First-principles data

Crystal  Case  Functional  Remark  Result
amorphous phase of CaMgSi₂O₆  reaction Mg-O + H2O → Mg-OH + H-O of one molecule with one Mg-O bond, at one 2.01 Å bond picked as typical, with the attacked Mg bonded to 6 O, and the leaving O to 1 Si, 2 Mg and 1 Ca at angles of 100°, 110° and 126° to the bond  PBE0-D3(BJ) on r2SCAN+rVV10 geometries  a learned potential made the glass; the attacked bond doesn't fully break  calculated E_g (Γ point, TS) 6.38 eV; calculated Γ–Γ gap of the periodic cell in the product configuration 6.47 eV
amorphous phase of Ta₂O₅  reaction Ta-O + HF → Ta-F + H-O of one molecule with one Ta-O bond, a single typical 1.9 Å bond between the attacked Ta (bound to 6 O) and the leaving O (bound to 3 Ta, angles to the bond 125° and 140°)  PBE0-D3(BJ) on r2SCAN+rVV10 geometries  a learned potential made the glass; the molecule splits at another bond first; the attacked bond doesn't fully break  calculated Γ–Γ gap of the periodic cell in the product configuration 5.41 eV
amorphous Na2Si2O5  reaction Na-O + H2O → Na-OH + H-O of one molecule with one Na-O bond, at one 2.2 Å bond picked as typical, with the attacked Na bonded to 6 O, and the leaving O to 1 Si and 3 Na at angles of 93°, 103° and 124° to the bond  r2SCAN+rVV10  a learned potential made the glass; the attacked bond doesn't fully break  calculated E_g (Γ point, TS) 3.82 eV; calculated Γ–Γ gap of the periodic cell in the product configuration 3.67 eV
Si₃₂P₄O₇₄ model of phosphosilicate glass with one phosphorus atom per eight silicon atoms  reaction P-O + H2 → P-H + H-O of one molecule with one P-O bond, one representative 1.57 Å P–O bond in a 153° P–O–Si linkage, with 4 O ligands on the attacked P and 1 P and 1 Si on the leaving O  PBE0-D3(BJ) on r2SCAN+rVV10 geometries  the glass is a bond-switching model  calculated E_LUMO − E_HOMO at Γ for the starting cell without the molecule 7.85 eV; calculated reactant-state energy gap of the cell at the Gamma point (molecule alongside) 7.91 eV; calculated Γ–Γ gap of the periodic cell in the product configuration 7.96 eV